Computed values

| compound | system | method | remark | result |
|---|---|---|---|---|
| amorphous SiO2 surface carrying 4.1 × 10¹⁴ OH/cm² | band of the bend of OH bonded to Si (mixed with the Si-O stretch of OH bonded to Si; the lower in wavenumber of 2 such; 2 modes per cell) at the reacting site before the step O-H* + O-HfCl3* → (O)2HfCl2* + HCl (earlier: HfCl4 binds at O-H and loses Cl as HCl), A_cell = 1.5 nm² | r2SCAN+rVV10 | not checked against measurements; one small patch, and a learned potential made the glass | infrared intensity (per cell, field normal to the surface) 16 km/mol |
| otherwise H-covered Si(001)-2×1 | band of the bend of SiH bonded to Cl and two Si (mixed with the wag of SiH2 bonded to two Si; the lower in wavenumber of 2 such; one mode per cell) at the reacting site before the step Cl* + H* → HCl(g) (with one atom from each of two neighbouring top atoms that aren't dimerised (SiH-Cl and SiH-H); each site atom also has an outer H), 2.4 nm² cell | DFT (PBEsol) | not checked against measurements; rough, from few k-points | infrared intensity (per cell, summed over both in-plane directions) 47 km/mol |